Computed values

Task: estimate the r2SCAN result for Ba3Cu2In9 (Immm).
Answer: occupation n_5p per In atom 2.4 and mean energy of the filled indium 5p states measured from the Fermi level -2.56 eV

Q: What does r2SCAN give for Y4Rh2IrCu (P4/mmm)?
A: The occupation n_4d per Y atom is 2.1, the mean energy of the filled yttrium 4d states measured from the Fermi level is -2.51 eV, the occupation n_4d per Rh atom is 8.4, the mean energy of the filled rhodium 4d states measured from the Fermi level is -2.37 eV, the occupation n_5d per Ir atom is 8.1 and the mean energy of the filled iridium 5d states measured from the Fermi level is -2.66 eV.

Q: What does r2SCAN give for In2SnS4 (Cmcm)?
A: The occupation n_5s per In atom is 0.9, the centroid of the occupied In 5s PDOS (E_VBM = 0) is -6.50 eV, the occupation n_5p per In atom is 1.5, the occupation n_5s per Sn atom is 1.9, the centroid of the occupied Sn 5s PDOS (E_VBM = 0) is -5.31 eV and the occupation n_5p per Sn atom is 1.5.

Task: estimate the r2SCAN result for CuScSnSe2S (Cmcm).
Answer: occupation n_3d per Cu atom 9.7, centroid of the occupied Cu 3d PDOS (E_VBM = 0) -2.36 eV, occupation n_3d per Sc atom 1.7, occupation n_5s per Sn atom 1.9, centroid of the occupied Sn 5s PDOS (E_VBM = 0) -6.07 eV and occupation n_5p per Sn atom 1.5

Task: estimate the r2SCAN+rVV10 result for C5H8CuO5 (P2_1/c).
Answer: occupation n_2p per O atom 4.8 and centroid of the occupied O 2p PDOS (E_VBM = 0) -4.19 eV

Q: What does r2SCAN+U give for Ba3CoNb2O9 (P-3m1)?
A: The occupation n_2p per O atom is 5.1 and the centroid of the occupied O 2p PDOS (E_VBM = 0) is -2.43 eV.

Q: What does r2SCAN give for Ti2Pt2GeSi (Pm)?
A: The occupation n_3d per Ti atom is 2.8, the centroid of the occupied Ti 3d PDOS (E_VBM = 0) is -1.91 eV, the occupation n_5d per Pt atom is 8.8, the centroid of the occupied Pt 5d PDOS (E_VBM = 0) is -4.30 eV, the occupation n_4s per Ge atom is 1.5 and the centroid of the occupied Ge 4s PDOS (E_VBM = 0) is -8.74 eV.

Q: What does r2SCAN+rVV10 give for C14H12O8S (P-1)?
A: The occupation n_2p per C atom is 2.6, the centroid of the occupied C 2p PDOS (E_VBM = 0) is -5.05 eV, the occupation n_1s per H atom is 0.7, the centroid of the occupied H 1s PDOS (E_VBM = 0) is -5.39 eV, the occupation n_2p per O atom is 4.5 and the centroid of the occupied O 2p PDOS (E_VBM = 0) is -3.92 eV.

Q: What does r2SCAN give for Sr2PtGa3Al4 (P-4m2)?
A: The occupation n_5d per Pt atom is 9.1, the mean energy of the filled platinum 5d states measured from the Fermi level is -3.56 eV, the occupation n_4s per Ga atom is 1.1, the mean energy of the filled gallium 4s states measured from the Fermi level is -6.78 eV, the occupation n_4p per Ga atom is 2.6 and the mean energy of the filled gallium 4p states measured from the Fermi level is -2.94 eV.

Q: What does r2SCAN give for Mg2In4Ga (P1)?
A: The occupation n_4p per Ga atom is 2.0 and the mean energy of the filled gallium 4p states measured from the Fermi level is -3.56 eV.

Q: What does r2SCAN give for MgZn3Se4 (I-42m)?
A: The occupation n_3d per Zn atom is 10, the centroid of the occupied Zn 3d PDOS (E_VBM = 0) is -6.18 eV, the occupation n_4p per Se atom is 5.2 and the centroid of the occupied Se 4p PDOS (E_VBM = 0) is -2.15 eV.

Q: What does r2SCAN+U give for Sr2PuRuO6 (P2_1/c)?
A: The occupation n_2p per O atom is 4.9 and the centroid of the occupied O 2p PDOS (E_VBM = 0) is -3.92 eV.

Task: estimate the r2SCAN+rVV10 result for Ba3Mg2Bi2Sb2 (C2/m).
Answer: occupation n_5p per Ba atom 6.0, mean energy of the filled barium 5p states measured from the Fermi level -13.74 eV, occupation n_6s per Bi atom 1.8, mean energy of the filled bismuth 6s states measured from the Fermi level -10.15 eV, occupation n_6p per Bi atom 4.9 and mean energy of the filled bismuth 6p states measured from the Fermi level -1.56 eV

Q: What does r2SCAN give for NiPd8Al2 (Immm)?
A: The occupation n_3d per Ni atom is 8.6, the mean energy of the filled nickel 3d states measured from the Fermi level is -2.18 eV, the occupation n_4d per Pd atom is 9.4, the mean energy of the filled palladium 4d states measured from the Fermi level is -2.78 eV, the occupation n_3p per Al atom is 2.0 and the mean energy of the filled aluminum 3p states measured from the Fermi level is -3.76 eV.

Task: estimate the r2SCAN result for ZrPdCuGa (F-43m).
Answer: occupation n_4s per Ga atom 1.2, mean energy of the filled gallium 4s states measured from the Fermi level -7.01 eV, occupation n_4p per Ga atom 2.6 and mean energy of the filled gallium 4p states measured from the Fermi level -3.04 eV

Q: What does r2SCAN give for MnRh6Al5 (Cmmm)?
A: The occupation n_3d per Mn atom is 5.5, the mean energy of the filled manganese 3d states measured from the Fermi level is -3.03 eV, the occupation n_4d per Rh atom is 8.5, the mean energy of the filled rhodium 4d states measured from the Fermi level is -3.25 eV, the occupation n_3p per Al atom is 2.1 and the mean energy of the filled aluminum 3p states measured from the Fermi level is -4.47 eV.

Task: estimate the r2SCAN+rVV10 result for RbGdP2S6 (P-1).
Answer: occupation n_3p per S atom 4.6 and centroid of the occupied S 3p PDOS (E_VBM = 0) -2.19 eV

Q: What does r2SCAN+rVV10 give for Tl3OCl (P6_3/mmc)?
A: The occupation n_3p per Cl atom is 5.5 and the centroid of the occupied Cl 3p PDOS (E_VBM = 0) is -2.61 eV.

Task: estimate the r2SCAN result for Ba2NiPtN (P4/mmm).
Answer: occupation n_5p per Ba atom 6.0, mean energy of the filled barium 5p states measured from the Fermi level -13.33 eV, occupation n_3d per Ni atom 8.6, mean energy of the filled nickel 3d states measured from the Fermi level -2.17 eV, occupation n_5d per Pt atom 9.5 and mean energy of the filled platinum 5d states measured from the Fermi level -2.04 eV

Task: estimate the r2SCAN+rVV10 result for Y4BiSb2Se (P2/m).
Answer: occupation n_4d per Y atom 2.0, occupation n_6s per Bi atom 1.6, mean energy of the filled bismuth 6s states measured from the Fermi level -11.46 eV, occupation n_6p per Bi atom 3.9, mean energy of the filled bismuth 6p states measured from the Fermi level -2.79 eV and occupation n_5s per Sb atom 1.5

Task: estimate the r2SCAN+rVV10 result for SrH4P2O6 (P-1).
Answer: occupation n_1s per H atom 0.7, centroid of the occupied H 1s PDOS (E_VBM = 0) -4.41 eV, occupation n_3p per P atom 1.5, centroid of the occupied P 3p PDOS (E_VBM = 0) -4.90 eV, occupation n_2p per O atom 5.0 and centroid of the occupied O 2p PDOS (E_VBM = 0) -2.24 eV

Q: What does r2SCAN give for Sr2LaNbO6 (P2_1/c)?
A: The occupation n_2p per O atom is 5.0 and the centroid of the occupied O 2p PDOS (E_VBM = 0) is -1.50 eV.

Q: What does r2SCAN give for Sc4NiIn12 (Im-3m)?
A: The occupation n_3d per Sc atom is 1.9, the mean energy of the filled scandium 3d states measured from the Fermi level is -1.80 eV, the occupation n_3d per Ni atom is 9.0, the mean energy of the filled nickel 3d states measured from the Fermi level is -2.36 eV, the occupation n_5s per In atom is 1.1 and the mean energy of the filled indium 5s states measured from the Fermi level is -5.90 eV.

Task: estimate the r2SCAN result for Eu2O2Br (C2/m).
Answer: occupation n_4p per Br atom 5.4 and mean energy of the filled bromine 4p states measured from the Fermi level -4.49 eV

Q: What does r2SCAN give for ErNiAl4 (Cmcm)?
A: The occupation n_5d per Er atom is 2.4, the mean energy of the filled erbium 5d states measured from the Fermi level is -2.63 eV, the occupation n_3d per Ni atom is 8.9, the mean energy of the filled nickel 3d states measured from the Fermi level is -2.64 eV, the occupation n_3p per Al atom is 2.2 and the mean energy of the filled aluminum 3p states measured from the Fermi level is -3.61 eV.

Q: What does r2SCAN give for ScNi2B2C (I4/mmm)?
A: The occupation n_3d per Sc atom is 1.7, the mean energy of the filled scandium 3d states measured from the Fermi level is -3.37 eV, the occupation n_3d per Ni atom is 8.8, the mean energy of the filled nickel 3d states measured from the Fermi level is -2.79 eV, the occupation n_2p per B atom is 2.7 and the mean energy of the filled boron 2p states measured from the Fermi level is -5.19 eV.

Q: What does r2SCAN give for La3ZnAl2 (P4/mmm)?
A: The occupation n_5d per La atom is 2.4, the mean energy of the filled lanthanum 5d states measured from the Fermi level is -1.71 eV, the occupation n_4f per La atom is 0.2, the mean energy of the filled lanthanum 4f states measured from the Fermi level is -0.88 eV, the occupation n_3d per Zn atom is 9.9 and the mean energy of the filled zinc 3d states measured from the Fermi level is -7.19 eV.

Task: estimate the r2SCAN+rVV10 result for C10H18Cl2CoN6 (P-1).
Answer: occupation n_1s per H atom 0.6, centroid of the occupied H 1s PDOS (E_VBM = 0) -6.09 eV, occupation n_3p per Cl atom 5.6 and centroid of the occupied Cl 3p PDOS (E_VBM = 0) -2.51 eV

Q: What does r2SCAN give for YCu8Al4 (I4/mmm)?
A: The occupation n_4d per Y atom is 2.3, the mean energy of the filled yttrium 4d states measured from the Fermi level is -2.47 eV, the occupation n_3d per Cu atom is 9.7, the mean energy of the filled copper 3d states measured from the Fermi level is -3.36 eV, the occupation n_3p per Al atom is 2.8 and the mean energy of the filled aluminum 3p states measured from the Fermi level is -3.74 eV.

Task: estimate the r2SCAN result for Ga3Sn5 (P4/mmm).
Answer: occupation n_4s per Ga atom 1.5, mean energy of the filled gallium 4s states measured from the Fermi level -5.04 eV, occupation n_4p per Ga atom 1.7, mean energy of the filled gallium 4p states measured from the Fermi level -4.01 eV, occupation n_5s per Sn atom 1.6 and mean energy of the filled tin 5s states measured from the Fermi level -6.51 eV

Task: estimate the r2SCAN result for Ca3Ni2P3 (Cmcm).
Answer: occupation n_3d per Ni atom 9.0, mean energy of the filled nickel 3d states measured from the Fermi level -1.75 eV, occupation n_3p per P atom 4.3 and mean energy of the filled phosphorus 3p states measured from the Fermi level -3.42 eV

Task: estimate the r2SCAN+U result for NaCeP2O7 (Pnma).
Answer: occupation n_5d per Ce atom 1.1, centroid of the occupied Ce 5d PDOS (E_VBM = 0) -5.75 eV, occupation n_4f per Ce atom 1.2, centroid of the occupied Ce 4f PDOS (E_VBM = 0) -0.26 eV, occupation n_3p per P atom 1.1 and centroid of the occupied P 3p PDOS (E_VBM = 0) -7.43 eV